Within HSE06 with r²SCAN's spin-orbit shift, the 2D heterostructure PbFI/WSe₂ is found to have a calculated lower sheet's gap of 1.72 eV and a calculated upper sheet's gap of 2.77 eV.
tetragonal TiAlN₂(001) [rock salt (100)]/γ-Li₃PO₄(101) was studied in r²SCAN+rVV10, where its shortest distance across equals 1.89 Å and its interface dipole equals 1.49 eV.